With HSE06 ΔSCF on r2SCAN+rVV10 geometries, we obtain for a Hf atom (in C3H8HfN; bonded to N, and to 3 O of the surface) of the adsorbed product of the step O-H* + (O)2Hf(NEtMe)2* → (O)3Hf(NEtMe)* + HNEtMe (earlier: Hf(NEtMe)4 binds at O-H and loses NEtMe as HNEtMe, then the grafted group loses NEtMe as HNEtMe to another O-H) on hydroxyl-covered (0001) face of alpha-Al2O3 bearing 15.3 bridged OH groups per square nanometre (adsorbate coverage of 0.73 per nm²) (remark: not checked against measurements; the product may have lower forms; less sure for a transition metal in a compound) a ΔBE(Hf 4f7/2) vs. Hf bonded to 4 N in Hf(NEtMe)4(g) of -0.54 eV.